Computed values

r²SCAN predicts that the hcp Ru(0001) / Rh2Si-terminated MnP-type RhSi(101) junction (listed from the bottom up, matched at 12:3 surface cells, strained by up to 2.1%, close-packed rows parallel) (remark: an idealized interface) has a d$_{⊥}$ between lower Ru and upper RhSi of 2.20 Å.
r²SCAN predicts that the bcc Mo(110) / Mo-terminated A15 Mo3Si(001) junction (listed from the bottom up, matched at 20:6 surface cells, strained by up to 2%, each crystal's close-packed rows turned from the last one's by 10°) (remark: an idealized interface; the two crystals' first layers interlock; a layer is distorted or partly rebuilt) has a d$_{⊥}$ between lower Mo and upper Mo$_{3}$Si of 0.31 Å.